crystal  symmetry  method  remark  formation energy [eV per atom]
TlLi₃Te₃  #221  PBE  -  -0.50
Mg3InAlO6  R3m  revPBE  doubtful: it includes the strain energy of another functional's geometry  -2.10
SrZrC4  C2/m  r2SCAN  doubtful: it includes the strain energy of another functional's geometry  -0.18
GaAl₃O₆  #146  LDA  doubtful: it includes the strain energy of another functional's geometry  -3.08
ZnV₂LiO₆  #146  PBE+U  -  -2.27
Ti₃Si₃N₈  #174  WC  doubtful: it includes the strain energy of another functional's geometry  -1.24
KYTiTaO6  P4mm  PBE+D3(BJ)  -  -2.96
ZrGeO₄  #11  PBEsol  -  -2.57
GaInNAs  #8  r2SCAN  -  -0.13
Al₂Hg₃Co₆  #193  PBE  -  0.28
SnSiO₄  #187  PBEsol  doubtful: it includes the strain energy of another functional's geometry  -1.96
CrZrHfN₃  #44  r2SCAN  doubtful: it includes the strain energy of another functional's geometry  -1.42